| Compound | Space group | Method | Result |
|---|---|---|---|
| (NH4)2SrFe(CN)6·2H2O | No. 15 | r2SCAN+rVV10 | mean Sr on-site force constant 109 N/m; mean Fe on-site force constant 612 N/m; mean C on-site force constant 703 N/m; mean O on-site force constant 581 N/m; mean N on-site force constant 707 N/m; mean H on-site force constant 268 N/m |
| KCuHfSe$_{2}$S | Cmcm | DFT (r2SCAN) | mean K on-site force constant 28 N/m; mean Cu on-site force constant 74 N/m; mean Hf on-site force constant 133 N/m; mean Se on-site force constant 116 N/m; mean S on-site force constant 127 N/m |
| SmTaO4 | P2/c | DFT (r2SCAN) | mean Sm on-site force constant 227 N/m; mean Ta on-site force constant 588 N/m; mean O on-site force constant 228 N/m |
| Cu2WTe4 | P-42m | r2SCAN+rVV10 | mean Cu on-site force constant 94 N/m; mean W on-site force constant 340 N/m; mean Te on-site force constant 135 N/m |
| Nb$_{2}$O$_{3}$ | R$\bar{3}$ | DFT (r2SCAN) | mean Nb on-site force constant 403 N/m; mean O on-site force constant 197 N/m |
| monoclinic wolframite ScNbO$_{4}$ | - | DFT (r2SCAN) | mean Sc on-site force constant 224 N/m; mean Nb on-site force constant 498 N/m; mean O on-site force constant 216 N/m |
| Fe3Co | Cmmm | DFT (r2SCAN) | mean Fe on-site force constant 192 N/m; mean Co on-site force constant 194 N/m |
| ordered W$_{0.5}$Mo$_{0.5}$Se$_{2}$ | P$\bar{6}$m2 | r2SCAN+rVV10 | mean W on-site force constant 374 N/m; mean Mo on-site force constant 356 N/m; mean Se on-site force constant 197 N/m |
| Cu$_{2}$Al$_{6}$O$_{5}$(BO$_{3}$)$_{4}$ | Cm | DFT (r2SCAN) | mean Cu on-site force constant 222 N/m; mean Al on-site force constant 353 N/m; mean B on-site force constant 648 N/m; mean O on-site force constant 364 N/m |
| Dy$_{2}$CdTe$_{4}$ | Fd$\bar{3}$m | r2SCAN+rVV10 | mean Dy on-site force constant 102 N/m; mean Cd on-site force constant 69 N/m; mean Te on-site force constant 89 N/m |
| kagome CoSn | - | DFT (r2SCAN) | mean Co on-site force constant 131 N/m; mean Sn on-site force constant 141 N/m |
| MnGa2MoO6 | C2/c | r2SCAN+U | mean Mn on-site force constant 138 N/m; mean Ga on-site force constant 348 N/m; mean Mo on-site force constant 434 N/m; mean O on-site force constant 227 N/m |